DFT results

CaSnO3 (P21/c), N substituting for O (next to 1 Sn), 1 in 24 | DFT-LDA | cell spin magnetic moment: 1 μB | maximum spin magnetic moment on a single atom: 0.890 μB